BN (space group F-43m), interstitial Si, charge +2 / r2SCAN meta-GGA / minimum silicon–nitrogen separation r_min: 1.68 Å / Si–N stretching force constant for the nearest N atom: 24.3 eV/Å² / Si–N distance (2nd to 3rd nearest N atoms): 1.69 Å / Si–N stretching force constant for the 2nd to 3rd nearest N atoms: 22.7 eV/Å² / distance between Si and its 4th closest N neighbour: 1.73 Å / Si–N stretching force constant for the 4th nearest N atom: 18.1 eV/Å²